PBE predicts that Ta₂Nb₂CN₃ (#123) (pressure: 4 GPa) has a V/N of 11 Å³/atom.
PBEsol+D3 predicts that ordered Ga₀.₂₅Al₀.₇₅N (#215) (pressure: 8 GPa) has a V/N of 10 Å³/atom.
SevenNet-l3i5 (machine-learned potential) gives Sr3HfTiO7 (I4mm) a V/N of 14 Å³/atom.
AM05 predicts that Mg3AsBi (Cmme) (remark: doubtful: it relaxed to a cell whose proportions differ from the given one's by over 8%) has a V/N of 27 Å³/atom.